First-principles data

formula  functional  remark  result
Pm-3m SrTiO3(100) on Cmce Bi2TeO6(010)  r2SCAN+rVV10 with HSE06 band edges  -  barrier height for holes going from the film to the substrate 0.284 eV; barrier height for electrons going from the substrate to the film 0.654 eV
P4mm PbTiO3(100) on Pm-3m RbGeI3(110)  r2SCAN+rVV10 with HSE06 band edges  -  barrier height for holes going from the film to the substrate -1.11 eV; barrier height for electrons going from the substrate to the film 1.39 eV
orthorhombic RuAs₂(010) deposited on orthorhombic SiSe₂(110)  r2SCAN+rVV10 with HSE06 band edges  -  barrier height for holes going from the film to the substrate 1.12 eV; barrier height for electrons going from the substrate to the film -0.543 eV
trigonal ZrS₂(0001) deposited on monoclinic LaTaO₄(011)  r2SCAN+rVV10 with HSE06 band edges  -  barrier height for holes going from the film to the substrate 1.63 eV; barrier height for electrons going from the substrate to the film -1.70 eV
P63mc InN(0001)A on P-3m1 Pr2O2Se(0001)  r2SCAN+rVV10 with HSE06 band edges  4f levels left out  barrier height for holes going from the film to the substrate -0.376 eV; barrier height for electrons going from the substrate to the film -2.69 eV
orthorhombic GeS(100) deposited on orthorhombic BiF₃(100)  r2SCAN+rVV10 with HSE06 band edges  -  barrier height for holes going from the film to the substrate 3.03 eV
F-43m InSb(111)B on R-3c Al2O3(0001), fit 3  r2SCAN+rVV10 with HSE06 band edges  -  barrier height for holes going from the film to the substrate 2.24 eV; barrier height for electrons going from the substrate to the film -5.87 eV
Cmc21 Sr2Nb2O7(010) on Pa-3 PtP2(100), fit 2  r2SCAN+rVV10 with HSE06 band edges  -  barrier height for holes going from the film to the substrate -2.71 eV; barrier height for electrons going from the substrate to the film -0.412 eV
tetragonal ZnSnP₂(110) deposited on cubic SrF₂(110)  r2SCAN+rVV10 with HSE06 band edges  -  barrier height for holes going from the film to the substrate 5.14 eV; barrier height for electrons going from the substrate to the film -2.21 eV
orthorhombic Bi₂TeO₆(010) deposited on cubic NaCl(100)  r2SCAN+rVV10 with HSE06 band edges  -  barrier height for holes going from the film to the substrate 0.805 eV; barrier height for electrons going from the substrate to the film -2.91 eV
P63/mmc YSF(0001) on Immm K2PtS2(011)  r2SCAN+rVV10 with HSE06 band edges  -  barrier height for holes going from the film to the substrate -2.17 eV; barrier height for electrons going from the substrate to the film -1.04 eV
rhombohedral Ge₄As₂Te₇(0001) deposited on cubic InP(111)B  r2SCAN+rVV10 with HSE06 band edges  -  barrier height for holes going from the film to the substrate 0.221 eV
orthorhombic KAs(001) deposited on cubic Na₂S(110)  r2SCAN+rVV10 with HSE06 band edges  -  barrier height for holes going from the film to the substrate 2.62 eV; barrier height for electrons going from the substrate to the film 0.381 eV
tetragonal InGaAs₂(100) [zincblende (110)] deposited on tetragonal InGaP₂(100) [zincblende (110)]  r2SCAN+rVV10 with HSE06 band edges  -  barrier height for holes going from the film to the substrate 0.556 eV; barrier height for electrons going from the substrate to the film -0.665 eV
orthorhombic SiSe₂(010) deposited on orthorhombic Sr₂Ta₂O₇(010)  r2SCAN+rVV10 with HSE06 band edges  -  barrier height for holes going from the film to the substrate 0.926 eV; barrier height for electrons going from the substrate to the film -0.775 eV
zircon-type HfSiO₄(101) deposited on zinc-blende BeTe(110)  r2SCAN+rVV10 with HSE06 band edges  -  barrier height for holes going from the film to the substrate -2.74 eV; barrier height for electrons going from the substrate to the film 2.17 eV
cuprite Cu₂O(110) deposited on tetragonal CuInSe₂(101), fit 2  r2SCAN+rVV10 with HSE06 band edges  -  barrier height for holes going from the film to the substrate -0.0237 eV; barrier height for electrons going from the substrate to the film 1.19 eV
trigonal TiS₂(0001) deposited on tetragonal CuInSe₂(101)  r2SCAN+rVV10 with HSE06 band edges  -  barrier height for holes going from the film to the substrate 0.406 eV; barrier height for electrons going from the substrate to the film 0.279 eV
Pnma ThSe2(101) on Pn-3m Cu2O(110)  r2SCAN+rVV10 with HSE06 band edges  -  barrier height for holes going from the film to the substrate -0.128 eV; barrier height for electrons going from the substrate to the film -1.03 eV
Fd-3m Ge(100) on I4/mmm Sr3Ti2O7(001)  r2SCAN+rVV10 with HSE06 band edges  -  barrier height for holes going from the film to the substrate 3.58 eV; barrier height for electrons going from the substrate to the film 0.802 eV
hexagonal ZnO(11-20) deposited on monoclinic LaNbO₄(010)  r2SCAN+rVV10 with HSE06 band edges  -  barrier height for holes going from the film to the substrate 1.39 eV; barrier height for electrons going from the substrate to the film -1.35 eV
cubic Mg₂Sn(111) deposited on cubic GaAs(111)A, fit 3  r2SCAN+rVV10 with HSE06 band edges  -  barrier height for holes going from the film to the substrate 0.674 eV; barrier height for electrons going from the substrate to the film -0.591 eV
F-43m ZnS(111)A on P-3m1 Nd2O3(0001)  r2SCAN+rVV10 with HSE06 band edges  4f levels left out  barrier height for holes going from the film to the substrate 1.30 eV; barrier height for electrons going from the substrate to the film -0.564 eV
wurtzite-stannite Cu₂MgSiSe₄(010) deposited on cubic PbSe(111)  r2SCAN+rVV10 with HSE06 band edges  -  barrier height for holes going from the film to the substrate -1.39 eV; barrier height for electrons going from the substrate to the film 0.419 eV
rhombohedral GeSb₂Te₄(0001) deposited on tetragonal GeO₂(100)  r2SCAN+rVV10 with HSE06 band edges  -  barrier height for holes going from the film to the substrate 4.05 eV; barrier height for electrons going from the substrate to the film 0.528 eV
cubic ZrO₂(110) deposited on cubic InAs(110), fit 2  r2SCAN+rVV10 with HSE06 band edges  -  barrier height for holes going from the film to the substrate -3.17 eV; barrier height for electrons going from the substrate to the film 1.53 eV
cubic ScN(100) deposited on hexagonal CuScO₂(10-10)  r2SCAN+rVV10 with HSE06 band edges  -  barrier height for holes going from the film to the substrate 0.446 eV; barrier height for electrons going from the substrate to the film -2.28 eV
orthorhombic AlInN₂(110) [wurtzite (10-10)] deposited on tetragonal KAgO(110)  r2SCAN+rVV10 with HSE06 band edges  -  barrier height for holes going from the film to the substrate 1.71 eV; barrier height for electrons going from the substrate to the film 1.27 eV
trigonal Pd₃P₂S₈(0001) deposited on trigonal BiPO₄(0001)  r2SCAN+rVV10 with HSE06 band edges  -  barrier height for holes going from the film to the substrate 0.469 eV; barrier height for electrons going from the substrate to the film -2.09 eV
orthorhombic BeSiN₂(100) deposited on rock-salt MgO(100)  r2SCAN+rVV10 with HSE06 band edges  -  barrier height for holes going from the film to the substrate 1.18 eV; barrier height for electrons going from the substrate to the film 0.992 eV
hexagonal CdSe(11-20) deposited on orthorhombic YF₃(101)  r2SCAN+rVV10 with HSE06 band edges  -  barrier height for holes going from the film to the substrate 5.12 eV; barrier height for electrons going from the substrate to the film -3.74 eV
monoclinic YTaO₄(001) deposited on orthorhombic BaI₂(100)  r2SCAN+rVV10 with HSE06 band edges  -  barrier height for holes going from the film to the substrate -2.46 eV; barrier height for electrons going from the substrate to the film -0.727 eV